We ran r²SCAN on IrOs2O6 (No. 58) and found that its enthalpy of formation is -1.03 eV/atom.

When the Tl2MgB4O10 (102) surface (No. 14) is calculated with r²SCAN, the surface energy γ is 0.98 J/m².

When ordered K0.25Na0.25Li0.5Ge3P3 (No. 6) is calculated with r2SCAN+rVV10, the shear elastic modulus is 22 GPa and the Young's modulus E is 53 GPa.

We ran r2SCAN+rVV10 on Na2AgAs (No. 63) and found that its crystal density is 4.28 g/cc, its energy above the convex hull of competing phases is -52 meV atom⁻¹ and its cohesive energy per atom is 2.58 eV/atom.

We ran r2SCAN+rVV10 on Ca3MgSnTe5 (No. 44) and found that its net magnetic moment μ is 0.00 Bohr magnetons per atom.

We ran HSE on double perovskite LiLa2SbO6 and found that its calculated band gap is 6.07 eV.

When HoCuO2 (No. 14) is calculated with r²SCAN (remark: 4f moments left out), the net magnetic moment μ is 0.00 Bohr magnetons per atom.

When Fe4CoAs4 (No. 87) is calculated with r²SCAN, the shear elastic modulus is 27 GPa and the Young's modulus E is 72 GPa.

When RuSn (P213) is calculated with r²SCAN, the enthalpy of formation is -0.04 eV/atom.

We ran r²SCAN on Nb2O5 (No. 15) and found that its bulk elastic modulus is 176 GPa.

When CsLiHfTe3 (No. 63) is calculated with r2SCAN+rVV10, the net magnetic moment μ is 0.00 Bohr magnetons per atom.

When the chalcopyrite-type BeSiP2 (102) surface is calculated with r²SCAN, the surface energy γ is 1.27 J/m².

As measured, LaAl4 (I4/mmm) has a density of 4.08 g/cm³ (tetragonal, X-ray density). We ran r²SCAN on LaAl4 (I4/mmm) and found that its crystal density is 3.86 g/cc, its energy above the convex hull of competing phases is 5 meV atom⁻¹, its cohesive energy per atom is 4.04 eV/atom and its Fermi-level density of states is 0.50 per eV per atom.

We ran r²SCAN on Na5CuP2 (No. 194) and found that its cell volume per atom is 22.1 Å³ per atom.

We ran HSE on LaYTeO6 (No. 19) and found that its calculated smallest valence-to-conduction band separation at the same k-point is 5.22 eV.

When the TaMnAl6 (112) surface (No. 123) (slab: large) is calculated with RPBE, the DFT (RPBE) adsorption energy for H* is -0.39 eV.

When Ba2(SO4)2·H2O (No. 144) is calculated with DD-r2SCANH with spin-orbit coupling, the calculated band gap is 9.83 eV.

We ran r²SCAN on the (102) surface of Cu3Al (Pmmn) and found that its work function is 4.77 eV.

When AlV3O9 (C2/c) is calculated with r²SCAN, the crystal density is 2.84 g/cc, the energy above the convex hull of competing phases is 7 meV atom⁻¹ and the cohesive energy per atom is 5.97 eV/atom.

When Fe2GaB2 (No. 59) is calculated with r²SCAN, the bulk elastic modulus is 185 GPa.

When LaAg13Al12O26 (No. 148) is calculated with r²SCAN, the crystal density is 6.33 g/cc and the cohesive energy per atom is 5.17 eV/atom.

When the Ti2NbAu2 (001) surface (No. 139) is calculated with r2SCAN+rVV10, the work function is 4.57 eV.

We ran r2SCAN+rVV10 on the (01-13) surface of Ba6AgS5 (P-3m1) and found that its work function is 2.17 eV.

We ran r2SCAN+rVV10 on ordered In0.5Al0.5SiSe2S (No. 1) and found that its enthalpy of formation is -0.70 eV/atom.